Calculated properties

grain boundary diffusion of Ni along the Σ5 (210)[001] symmetric tilt grain boundary in fcc Cu by DFT-r2SCAN (remark: this method missed its lab check) → activation energy Q for diffusion parallel to [1-20], incl. any defect formation 0.98 eV
transgranular (lattice) diffusion of Si in fcc Al by DFT-PBEsol (remark: the same calculation in r2SCAN missed its lab check) → activation energy of diffusion, E<sub>a</sub>, with any defect formation energy included 1.28 eV